At the r2SCAN meta-GGA level, OsGa2 (Fddd) shows a hole effective mass along the a axis of 0.13 m₀, a hole effective mass along c of 0.37 m₀ and a hole eff. mass (b direction) of 0.39 m₀.
At the r2SCAN meta-GGA level, CuZn5 (P-62m, No. 189) shows an electronic DOS at the Fermi energy of 0.16 per eV per atom.
At the r2SCAN meta-GGA level, ErCoC (P42/mmc) shows a principal EFG component Vzz at the Co site of -12.0 ×10²¹ V/m², a Co quadrupolar asymmetry parameter ηQ of 0.09, a magnitude of e²qQ/h at the Co site of 122 MHz, a highest-frequency Co NQR line of 26.2 MHz, a principal EFG component Vzz at the C site of -2.65 ×10²¹ V/m² and a C quadrupolar asymmetry parameter ηQ of 0.05.
According to r2SCAN meta-GGA, Pd4AgS (C2/c, No. 15) has a principal EFG component Vzz at the Ag site of 2.08 ×10²¹ V/m², an Ag quadrupolar asymmetry parameter ηQ of 0.38, a principal EFG component Vzz at the S site of 2.10 ×10²¹ V/m², a S quadrupolar asymmetry parameter ηQ of 0.45, a magnitude of e²qQ/h at the S site of 3.52 MHz and a highest-frequency S NQR line of 1.82 MHz.
At the r2SCAN meta-GGA level, Ag5Pd2F12 (P-1) shows an electron effective mass of 11.00 m₀.
At the r2SCAN+U level, Bi2CuIrO8 (Cmmm, No. 65) shows a magnitude of e²qQ/h at the Cu site of 91.5 MHz and a highest-frequency Cu NQR line of 48.0 MHz.
At the r2SCAN meta-GGA level, Mg2PtGa2 (C2/m) shows a ħω_p (intraband, unscreened) of 5.91 eV, a lowest principal unscreened plasma frequency of 4.55 eV, a ħω of the lowest plasmon of 14.14 eV, a plasmonic FOM (−Re ε/Im ε) at 633 nm of 0.77, a solar energy absorption of an opaque layer of 29 % and a T_vis of a 10 nm film of 29 %.
At the r2SCAN meta-GGA level, SrPbCdO2Br2 (Cm, No. 8) shows an elastic stiffness constant C11 of 86.3 GPa, an elastic stiffness constant C12 of 30.1 GPa, an elastic stiffness constant C13 of 24.9 GPa, an elastic stiffness constant C22 of 68.2 GPa, an elastic stiffness constant C23 of 26.1 GPa and an elastic stiffness constant C33 of 53.4 GPa.
At the r2SCAN+rVV10 level, CaSn2Se4 (Cmcm, No. 63) shows a ⟨V_Bader⟩(Ca) of 14.8 Å³, a ⟨V_Bader⟩(Sn) of 19.3 Å³ and a ⟨V_Bader⟩(Se) of 32.0 Å³.
At the HSE06 hybrid DFT level, Ba2DyPaS6 (P21/c, No. 14) (remark: 4f levels left out) shows a calculated electronic band gap of 3.15 eV.
At the r2SCAN meta-GGA level, Na2Cr2O7 (P-1) shows a hydrostatic pressure coefficient of the energy gap of -10.7 meV/GPa, a calculated slope of Eg versus the natural logarithm of volume of 0.24 eV, a calculated V(∂Eg^dir/∂V) of 0.27 eV and a bulk modulus under hydrostatic loading of 22.5 GPa.
At the HSE06 hybrid DFT level, YCo2GaC (Cmcm, No. 63) shows a calculated electronic band gap of 0.00 eV.